{"formula": "isolated Ir adatom on Mo(110) under 1.5% biaxial tensile strain", "xc": "r²SCAN+rVV10", "minimum adatom–Mo distance at the TS of the lowest-barrier hop [Å]": 2.37, "height above the topmost atom of the clean surface at the saddle point of the lowest-barrier hop [Å]": 1.81, "net Bader charge at the saddle point of the lowest-energy hopping path [e]": -0.85, "absolute value of the Hirshfeld-projected spin moment on the adatom, easiest-hop TS [Bohr magnetons]": 0.00}
{"formula": "Si/β-Mo2N(001) (single adatom, clean surface)", "xc": "rev-vdW-DF2", "shortest adatom–Mo bond length at the global-minimum site [Å]": 2.53, "had at the global-minimum site (zero at the clean surface's outermost atom) [Å]": 1.18, "Bader charge in the most favourable adsorption site [e]": -0.30, "absolute Hirshfeld spin moment of the adatom at its most stable site [Bohr magnetons]": 0.00}
{"formula": "a single Cu adatom on two layers of pseudomorphic Mo on W(110)", "xc": "r²SCAN+rVV10", "remark": "the added element's arrangement is assumed", "shortest adatom–Mo bond length at the global-minimum site [Å]": 2.50, "had at the global-minimum site (zero at the clean surface's outermost atom) [Å]": 1.88, "Bader charge in the most favourable adsorption site [e]": -0.28, "absolute Hirshfeld spin moment of the adatom at its most stable site [Bohr magnetons]": 0.00}
{"formula": "single iridium adatom on iridium (111) with molybdenum on a quarter of the top-layer lattice sites", "xc": "r²SCAN+rVV10", "remark": "the added element's arrangement is assumed", "shortest adatom–Mo bond length at the global-minimum site [Å]": 2.33, "had at the global-minimum site (zero at the clean surface's outermost atom) [Å]": 1.81, "Bader charge in the most favourable adsorption site [e]": -0.29, "absolute Hirshfeld spin moment of the adatom at its most stable site [Bohr magnetons]": 0.00}